DFT results

- triclinic AgPdF6 [P-1], evaluated at temperature T = 300 K: r2SCAN median free path (heat carriers) 10 nm, median speed (heat carriers) 2.2 km/s, median lifetime (heat carriers) 4.3 ps
- tetragonal In2SnS [I-42d]: r2SCAN with spin–orbit coupling (remark: The undoped crystal's own electrons and holes change the coefficient by 10 μV/K or more up to 10¹⁹ per cm³ at 300 K, up to 10²⁰ at 600 K and up to 10²⁰ at 900 K, and the second set's often at heavier doping and lower temperature too. Those values, of which some even have their sign reversed, hang on the gap, and on giving electrons and holes the same relaxation time. r2SCAN can close a real gap. HSE06 gives these bands a gap of 0.25 eV) undoped carriers of each sign (300 K) 8.6e+17 per cm³, undoped carriers of each sign (600 K) 4e+18 per cm³, undoped carriers of each sign (900 K) 1e+19 per cm³
- monoclinic CuF2: r2SCAN (remark: without LO-TO splitting) highest zone-center phonon 538 cm⁻¹
- MnCrF4 [P21/c], at 300 K: r2SCAN+U frequency below which heat is carried in 100 nm grains (50%) 74 cm-1, frequency below which heat is carried in 100 nm grains (90%) 233 cm-1